Compound & System & Method & Remark & Result \\
\hline
amorphous multicomponent oxide with In, Ga and Zn cations in a mole ratio of 5:1:6 & O atom (neighbours Zn at 1.95 Å (which has 4 O), Zn at 1.98 Å (4 O), Zn at 1.99 Å (3 O), Zn at 2.00 Å (4 O); 2.34 Å from the defect) at an O vacancy (charge 0; the missing O was bonded to 1 In and 3 Zn; nearest metals In at 1.5 Å, Zn at 1.8 Å, Zn at 1.9 Å, Zn at 2.6 Å and Zn at 3.0 Å) & LAK with a full core hole on r²SCAN geometries & such values missed their lab check; a learned potential made the glass & O K-edge absorption onset shift relative to the same atom without the defect -0.05 eV; O K-edge XAS centroid shift vs. the same atom in the defect-free structure -0.41 eV \\
substitutional nitrogen at the O site in the 180° polarization domain wall lying on (010) in Pca2_1 HfO2 & with the tetragonal pattern kept and the polar layers in register, at -1% biaxial strain across the polar axis, charge -1, defect at (0.25, 0.75, 0.25) of the non-polar parent's cell, 3-fold O site, one defect per 53 Å² of wall, wall moving with oxygen staying in its cation tetrahedron & r²SCAN+rVV10 & not checked against measurements; the wall slides freely from some places; uncorrected for its images' field, which can attract the wall & overall activation energy for the domain wall to cross the defect, easier direction 0.466 eV; overall energy barrier for the domain wall to pass the defect, harder direction 0.467 eV \\